the gas-phase abstraction Ti(N(CH3)2)2Cl2 + Cl → Ti(CH3NCH2)(N(CH3)2)Cl2 + HCl was studied in ωB97X-D3(BJ), where its q_Ti (Hirshfeld, product 1) equals 0.38 e, its r(Cl–H) for the bond formed in the second product equals 1.28 Å, its MBO of the newly formed Cl–H bond in product 2 equals 0.99 and its Hirshfeld atomic charge of Cl in the second reaction product equals -0.13 e.